formula	space group	method	electronic density of states near the Fermi level (within about 0.4 eV) [states/eV per atom]
Mo2 N4 Ta1 W1	P-6m2	optB88-vdW	0.338